Crystal & Symmetry & Theory & Surface energy by the RPA [J/m²] \\
\hline
half-Heusler ZrIrSb & - & RPA on RPBE's orbitals, for r2SCAN's lowest face & 1.98 \\
MgZr$_3$N$_4$ & I4/mmm, No. 139 & RPA on RPBE's orbitals, for r2SCAN+rVV10's lowest face & 1.69 \\
TaZn2Ga & P4/mmm & RPA on RPBE's orbitals, for r2SCAN's lowest face & 1.81 \\
ZrSe & P4/nmm, No. 129 & RPA on RPBE's orbitals, for r2SCAN's lowest face & 0.33 \\
LaPd$_2$Ga$_3$ & P6/mmm, No. 191 & RPA on RPBE's orbitals, for r2SCAN's lowest face & 1.36 \\
LiScCuAl & F-43m & RPA on RPBE's orbitals, for r2SCAN's lowest face & 1.50 \\
fcc ruthenium monohydride & - & RPA on RPBE's orbitals, for r2SCAN's lowest face & 2.05 \\
LaRu$_2$Al$_2$B & P4/mmm, No. 123 & RPA on RPBE's orbitals, for r2SCAN's lowest face & 1.62 \\